Computed values

fcc Cu(110) under a thin melt-quenched SiO2 layer, layer of 39 atoms per nm², mean of 2 samples, 108 Å² surface cell / PBEsol + Boltzmann transport (remark: the same calculation in r2SCAN missed its lab check; a learned potential made the layer) / diffuseness 1 - p of electron scattering (share of drift momentum lost, 0 if specular): 0.354 / added resistivity times thickness per surface of a thick film (averaged over current directions): 4.64 μΩ cm nm / added resistivity times thickness per surface of a thick film (current along [1-10]): 4.43 μΩ cm nm / added resistivity times thickness per surface of a thick film (current along [001]): 4.86 μΩ cm nm